Calculated properties

compound  case  method  remark  result
SiO2(101) (α-cristobalite, 4.9 single silanols/nm²)  reaction O-H* + Al2Me6 → O-Al2Me5* + CH4 (first ligand exchange), slab area 1.63 nm² per cell  r2SCAN+rVV10  this method missed its lab check on barriers  Ea (from the adsorbed state) 0.50 eV; saddle-point energy relative to the reactant asymptote -0.17 eV; activation barrier for the reverse reaction, starting from the adsorbed products 2.45 eV; overall energy barrier including desorption (largest rise from any state to a subsequent one) 0.50 eV
hydroxylated α-phase Al2O3(0001) at 15.3 bridging OH per nm²  reaction O-H* + In(NMe2)3 → O-In(NMe2)2* + HNMe2 (first ligand exchange), slab area 1.37 nm² per cell  rev-vdW-DF2//r2SCAN+rVV10  r2SCAN+rVV10 missed its lab check on barriers; a barrierless path may exist  Ea (from the adsorbed state) 0.49 eV; saddle-point energy relative to the reactant asymptote -1.75 eV; activation barrier for the reverse reaction, starting from the adsorbed products 0.65 eV; overall energy barrier including desorption (largest rise from any state to a subsequent one) 0.91 eV
clean InAs(111)B-2×2  reaction Zn(C2H5)2(g) → ZnC2H5* + C2H5* (dissociative adsorption) at two atoms of one trimer (bare As and bare As), 1.92 nm² cell  HSE06-D3(BJ)//r2SCAN+rVV10  r2SCAN+rVV10 missed its lab check on barriers  activation barrier from the adsorbed state 0.80 eV; ΔETS with reactants at infinite separation as reference -0.02 eV; ΔE‡_rev 1.54 eV; overall reaction barrier, maximum energy rise from any state to a subsequent state 0.80 eV
hydrogen-passivated Si0.5Ge0.5(100)-2×1 surface with a single H bonded to every dimer atom  etch step (*Ge)2(*SiH)Ge• + CH3Cl(g) → (*Ge)2(*SiH)GeCl + CH3(g) (the dangling bond taking Cl from CH3Cl), supercell cross-section 1.22 nm²  HSE06-D3(BJ)//r2SCAN+rVV10  this method missed its lab check on barriers; one random arrangement of the alloy; semilocal DFT tends to lower or remove radicals' barriers  energy barrier from the adsorbed reactants to the transition state 0.64 eV; saddle-point energy relative to the separated-reactant asymptote 0.35 eV; Ea,rev (from adsorbed products) 0.44 eV; overall energy barrier (largest increase from any state to a subsequent one, including desorption) 0.64 eV
H/Ge(111) at a coverage of one H on every top-layer Ge atom  etch step (*Ge)SiH2F + HF(g) + H2O(g) → *GeH + H2O(g) + SiH2F2(g) (HF breaking the last Si-Ge back bond, with H2O as the proton's relay), supercell cross-section 1.25 nm²  RPBE//r2SCAN+rVV10  r2SCAN+rVV10 missed its lab check on barriers  energy barrier from the adsorbed reactants to the transition state 0.84 eV; saddle-point energy relative to the separated-reactant asymptote 0.64 eV; Ea,rev (from adsorbed products) 1.67 eV
clean GaP(110) surface  etch step *GaBr2 + Br2(g) → *GaBr2-Br + Br (on 1 P), where Br is shared with Ga (Br2 splitting its Br-Br bond; once the site has reacted with 2 Br2), supercell cross-section 1.25 nm²  RPBE//r2SCAN+rVV10  not checked against measurements; a barrierless path may exist; a higher saddle may lie on the way; a lower path may exist; the molecule first splits at other atoms; the saddle covers only a later part of the step  activation energy barrier with the start of the path taken as zero 0.20 eV; saddle-point energy relative to the separated-reactant asymptote -1.69 eV
GaF3(01-12), fivefold site  ligand transfer F* + BBr3 → Br* + BFBr2, which hands Br to a top Ga atom (originally bonded to 5 F), 2.01 nm^2 surface supercell  HSE06-D3(BJ)//r2SCAN+rVV10  r2SCAN+rVV10 missed its lab check on barriers; a lower path may exist; the saddle may be that of another motion  intrinsic activation energy (relative to the adsorbed reactant) 0.17 eV; saddle-point energy relative to the separated reactants -1.05 eV; reverse activation barrier relative to the adsorbed products 0.08 eV
β-Si3N4(0001) slab capped with 6.0 NH2/nm² and 6.0 NH/nm²  etch step (*N)2(*NH)Si(OCH3) + H2O(g) → (*N)2(*NH)Si(OH) + CH3OH(g) (H2O replacing OCH3), supercell cross-section 1.50 nm²  HSE06-D3(BJ)//r2SCAN+rVV10 with a CCSD(T) cluster correction  r2SCAN+rVV10 missed its lab check on barriers; a lower path may exist  energy barrier from the adsorbed reactants to the transition state 2.71 eV; saddle-point energy relative to the separated-reactant asymptote 2.24 eV; Ea,rev (from adsorbed products) 3.00 eV
clean (111) surface of Al  reaction CCTBA → CO* + C11H10Co2O5* (dissociative adsorption), periodic surface cell, 1.10 nm²  r2SCAN+rVV10  this method missed its lab check on barriers; a more strongly bound state lies off this path  activation barrier from the adsorbed state 0.63 eV; overall reaction barrier, maximum energy rise from any state to a subsequent state 0.63 eV
clean (110) surface of Ta  reaction SiH3* → SiH2* + H* (further dissociation; following SiH4 → SiH3* + H*; the grafted Si is bonded to three Ta of the surface), periodic surface cell, 1.23 nm²  r2SCAN+rVV10  not checked against measurements  energy barrier 0.06 eV; ΔE‡_rev 0.65 eV
Si(111):Br with one Br per top Si  etch step (*Si)3SiBr + Cl(g) → Si-Cl-Si, with the radical bridging the two atoms whose bond has parted (Cl• breaking the Si-Si back bond), 1.15 nm^2 surface supercell  RPBE//r2SCAN+rVV10  r2SCAN+rVV10 missed its lab check on barriers; a higher saddle may lie on the way; a lower path may exist; any barrier to the etchant's arrival is left out; semilocal DFT tends to lower or remove radicals' barriers; the gas has taken charge in one state, which semilocal DFT tends to put too low; the saddle covers only a later part of the step  intrinsic activation energy (relative to the adsorbed reactant) 1.63 eV
otherwise H-terminated 4H-SiC(0001)  reaction H(g) + Cl* → HCl(g) (abstraction by a radical) at a surface Si atom, Si-H at a neighbouring site, 0.98 nm² periodic surface cell  rev-vdW-DF2//r2SCAN+rVV10  r2SCAN+rVV10 missed its lab check on barriers  activation barrier from the adsorbed state 0.32 eV; ΔETS with reactants at infinite separation as reference 0.28 eV; Ea,rev (from adsorbed products) 0.32 eV
clean AlN(10-10) surface  etch step *AlBr + HBr(g) → *AlBr-Br + H (on 1 N), where Br is shared with Al (HBr splitting its H-Br bond; once the site has reacted with 1 HBr), supercell cross-section 0.93 nm²  RPBE//r2SCAN+rVV10  not checked against measurements; a barrierless path may exist; the molecule first splits at other atoms  barrier from an intermediate, ΔEa 0.22 eV; saddle-point energy relative to the separated-reactant asymptote -0.21 eV
clean (2×2)-reconstructed GaAs(111)A surface  reaction Ga(CH3)3(g) → Ga(CH3)2* + CH3* (dissociative adsorption; Ga(CH3)2 goes to the As atom and CH3 to the Ga atom) at two bonded surface atoms (bare Ga and bare As), periodic surface cell, 1.66 nm²  HSE06-D3(BJ)//r2SCAN+rVV10  r2SCAN+rVV10 missed its lab check on barriers  activation barrier from the adsorbed state 0.08 eV; ΔETS with reactants at infinite separation as reference -0.74 eV; ΔE‡_rev 0.67 eV; overall reaction barrier, maximum energy rise from any state to a subsequent state 0.08 eV